First-principles data

compound, system, functional, remark, 0 K thermochemical threshold energy [eV]
gas-phase dissociative ionization e⁻ + InH3(py) → InH3⁺ (as loosely held pieces) + pyridine + 2 e⁻, py: pyridine, PBE0-D3(BJ)//ωB97X-D3(BJ), not checked against measurements, 10.27
gas-phase dissociative electron attachment e⁻ + ScH(OMe)2 → Sc(OMe)2 + H⁻, -, PBE0-D3(BJ)//ωB97X-D3(BJ), not checked against measurements, 2.32
electron ionization of gaseous GeCl with loss of a neutral chlorine atom to leave Ge⁺ + 2e⁻, -, ωB97M-V//ωB97X-D3(BJ), not checked against measurements, 11.73
dissociative electron attachment to gas-phase RuCl₂Br₂ yielding Br⁻ and RuCl₂Br, -, r²SCAN-D4//ωB97X-D3(BJ), not checked against measurements, -1.18
electron-impact ion-pair formation from gas-phase HfHCl₂ giving HfHCl⁺ and Cl⁻, -, ωB97M-V//ωB97X-D3(BJ), not checked against measurements, 8.99
the gas-phase dissociative electron attachment e⁻ + SiH2ClI → SiH2Cl⁻ + I, -, PBE0-D3(BJ)//ωB97X-D3(BJ), not checked against measurements, 1.38
the gas-phase dissociative electron attachment e⁻ + SeH(NEtMe) → SeH⁻ + NEtMe, -, ωB97M-V//ωB97X-D3(BJ), not checked against measurements, -0.12
the gas-phase ion-pair formation e⁻ + MoO2S → MoOS⁺ + O⁻ + e⁻, -, ωB97M-V//ωB97X-D3(BJ), not checked against measurements, 12.48
reaction Pd(OH)₂(g) + e⁻ → Pd(OH)(g) + OH⁻(g), -, PBE0-D3(BJ)//ωB97X-D3(BJ), not checked against measurements, 0.94
electron-induced loss of a singly charged bromine cation from gas-phase SiHBrI leaving neutral SiHI and 2 free electrons, -, CCSD(T)//ωB97X-D3(BJ), not checked against measurements, 14.23
gas-phase ion-pair formation e⁻ + PCl2(SMe) → PCl(SMe)⁺ + Cl⁻ + e⁻, -, B2GP-PLYP-D3(BJ)//ωB97X-D3(BJ), not checked against measurements, 7.19
the gas-phase dissociative ionization e⁻ + NiHI → NiI + H⁺ + 2 e⁻, -, B2GP-PLYP-D3(BJ)//ωB97X-D3(BJ), not checked against measurements, 15.19